DFT results

Q: What does DFT-PBEsol give for Al<sub>2</sub>GaSb<sub>3</sub> in P3m1?
A: The volume is 29.1 Å³/atom.

Task: estimate the PET-OMAD-S (machine-learned potential) result for Zn<sub>8</sub>Pt in I4/mmm.
Answer: bulk modulus 106 GPa

Task: estimate the DFT-r2SCAN result for CdRb<sub>2</sub>GeTe<sub>4</sub> in I-42m.
Answer: lattice constant a 8.892 Å, lattice constant c 7.344 Å, density 4.955 g/cm³ and mean distance to the nearest neighbour 2.917 Å

Q: What does rVV10 give for CTe<sub>2</sub> (carbon ditelluride) in Pa-3 (2 GPa)?
A: The enthalpy relative to the P42/mnm structure is -25.39 meV/atom.

Task: estimate the DFT-HSE06 result for Li<sub>8</sub>Pt in I4/mmm (remark: doubtful: it includes the strain energy of another functional's geometry).
Answer: formation energy -0.20 eV/atom

Q: What does r²SCAN+D3(BJ) give for Mo<sub>2</sub>WTaS<sub>8</sub> in Cm?
A: The volume is 18.2 Å³/atom.

Task: estimate the TPSS result for rocksalt cadmium oxide.
Answer: calculated band gap 0.00 eV
As measured, it has an optical gap of 2.5 eV (direct).

Task: estimate the PET-OMAD-S (machine-learned potential) result for AlZnAgSe<sub>3</sub> in Cc.
Answer: bulk modulus 59 GPa

Task: estimate the PBE0 result for SiSn in P-3m1 (under uniaxial strain of -2% in the [11-20] direction) (remark: doubtful).
Answer: calculated band gap 1.33 eV

Task: estimate the DFT-PBEsol result for Zn<sub>5</sub>HgS<sub>5</sub>Se in P3m1 (under uniaxial strain of -1.6% in the [0001] direction).
Answer: volume 20.5 Å³/atom

Q: What does MACE-MPA-0 (machine-learned potential) give for Ru<sub>3</sub>PdCo<sub>4</sub> in P-6m2 (remark: not the ground state)?
A: The shear modulus (Hill average) is 112.8 GPa, the Young's modulus (Hill average) is 287.2 GPa, the elastic constant C11 is 372.5 GPa, the elastic constant C12 is 138.6 GPa, the elastic constant C13 is 120.9 GPa and the elastic constant C33 is 396.7 GPa.

Q: What does HSE03 give for Ni<sub>7</sub>Fe<sub>3</sub> in C2/m ((001) plane strained biaxially by +3%)?
A: The calculated band gap is 0.00 eV.